Task: estimate the HSE06 result for a Ca-on-In substitution (Ca(In)) in rhombohedral GaInO₄Zn [R3m, No. 160] (ordered model, charge -1).
Answer: nearest-neighbor Ca–O distance (3 O atoms) 2.31 Å, Ca–O stretching force constant for the 3 nearest O neighbors 2.8 eV/Å², interatomic distance r between Ca and its 4th–6th closest O atoms 2.32 Å and Ca–O stretching force constant for the 4th to 6th nearest O atoms 2.6 eV/Å²